Computed values

Td-WSe<sub>2</sub> | HSE06+D3(BJ) (remark: doubtful: it includes the strain energy of another functional's geometry) | E − E_2H 128.8 meV/atom